Computed values

[optB88-vdW//rev-vdW-DF2] chd* → cyclo[CH2CHCHCHCHCH]* + H* on the (111) facet of Rh precovered with 7.9 CO per square nanometre, 1.01 nm² cell, chd: 1,3-cyclohexadiene (remark: the same calculation in rev-vdW-DF2 missed its lab check on clean surfaces' barriers; any barrier to entering the layer is left out): ETS relative to the gas-phase reactant = -1.40 eV
[rev-vdW-DF2] the reaction Ir(CH2CHCHCH2)(Cp)* → Ir(cyclo[CCHCHCHCH])(CH2CHCHCH2)* + H* on Ir(111) precovered with 7.4 O per nm², 1.61 nm² cell (remark: this method missed its lab check on clean surfaces' barriers; any barrier to entering the layer is left out): ETS relative to the gas-phase reactant = -0.70 eV